When the (11-20) surface of Al2PAs (R3m) (7.9 Å film) is calculated with DFT-PBE, the surface energy σ is 0.77 J m⁻².
When a Mn3Sn(0001) slab (P6_3/mmc, #194) (6.4 Å slab) is calculated with DFT-r2SCAN (remark: doubtful: it includes the strain energy of another functional's geometry), the surface energy σ is 1.13 J m⁻².
We ran PBE+D3 on the (10-10) surface of CaMgS2 (R-3m) (5.6 Å film) (remark: doubtful: it includes the strain energy of another functional's geometry) and found that its surface energy σ is 0.99 J m⁻².
When a TiMo(010) slab (Cmmm, #65) (16.4 Å slab) is calculated with EAM (force field), the surface energy σ is 1.76 J m⁻².
We ran DFT-PBE on a WGe(001) slab (P2_13, #198) (12.5 Å slab) and found that its surface energy σ is 1.69 J m⁻².
When the (110) surface of CuAsN2 (I-42d) (9.6 Å film) is calculated with MACE-MPA-0 (machine-learned potential), the surface energy σ is 0.42 J m⁻².
We ran DFT-PBEsol on the (110) surface of FeCoNi (I4mm) (6.9 Å film) and found that its surface energy σ is 2.72 J m⁻².
We ran PET-OMAD-S (machine-learned potential) on the (100) face of zirconium silicon telluride (ZrSiTe) (P4/nmm, #129) (3.7 Å slab) and found that its surface energy σ is 1.10 J m⁻².
When the (11-20) surface of MgHgSe2 (P3m1) (6.4 Å film) is calculated with DFT (LDA), the surface energy σ is 0.41 J m⁻².
We ran MACE-MPA-0 (machine-learned potential) on a pyrite-type HAlO2(001) slab (11.9 Å slab) and found that its surface energy σ is 0.67 J m⁻². When HAlO2 (boehmite, Cmcm) is measured, the mean surface energy is 0.5 J/m².
When the (100) surface of TaW (Cmmm) (8.1 Å film) is calculated with DFT-PBEsol (remark: doubtful: it includes the strain energy of another functional's geometry), the surface energy σ is 3.88 J m⁻².
When a ZnSiCS(11-20) slab (R3m, #160) (9.9 Å slab) is calculated with PET-OMat-S (machine-learned potential), the surface energy σ is 0.66 J m⁻².
When a rock salt tantalum carbide(110) slab (6.3 Å slab) is calculated with DFT-PBEsol, the surface energy σ is 3.65 J m⁻². As measured, TaC (phase not stated) has a mean surface energy of 1.29 J/m² (1373 K).
When the (11-20) surface of Ga2NAs (P3m1) (7.1 Å film) is calculated with PET-MAD-S 1.6 (machine-learned potential), the surface energy σ is 0.13 J m⁻².
We ran DFT-PBE on the (0001) surface of Sc2O3 (P-3m1) (5.5 Å film) and found that its surface energy σ is 0.42 J m⁻².
When the (110) surface of PdBiSb (P-1) (9.4 Å film) is calculated with DFT (LDA) (remark: doubtful: it includes the strain energy of another functional's geometry), the surface energy σ is 0.69 J m⁻².
We ran DFT-PBEsol on a Sc5InN6(100) slab (C2/m, #12) (4.8 Å slab) and found that its surface energy σ is 3.17 J m⁻².
When a ZrNbZn2(010) slab (Amm2, #38) (6.3 Å slab) is calculated with MACE-MPA-0 (machine-learned potential), the surface energy σ is 1.52 J m⁻².
When a CaBe2Ge2(100) slab (P4/nmm, #129) (8.1 Å slab) is calculated with PW91 (remark: doubtful: it includes the strain energy of another functional's geometry), the surface energy σ is 0.87 J m⁻².
When the (001) surface of rutile GeO2 (P42/mnm) (7.3 Å film) is calculated with DFT-PBE, the surface energy σ is 2.02 J m⁻².
We ran LAK on the (010) face of magnesium metavanadate (MgV2O6) (C2/m, #12) (3.5 Å slab) (remark: doubtful: it includes the strain energy of another functional's geometry) and found that its surface energy σ is 0.46 J m⁻².
We ran DFT-PBEsol on an ordered In0.2Ga0.8P(11-20) slab (R3m, #160) (7.8 Å slab) and found that its surface energy σ is 0.78 J m⁻².
We ran PET-OMat-S (machine-learned potential) on the (001) surface of Ni3Sn4 (C2/m) (15.0 Å film) and found that its surface energy σ is 0.84 J m⁻².
When a TiCd(100) slab (P4/nmm, #129) (7.2 Å slab) is calculated with DFT-PBE, the surface energy σ is 1.52 J m⁻².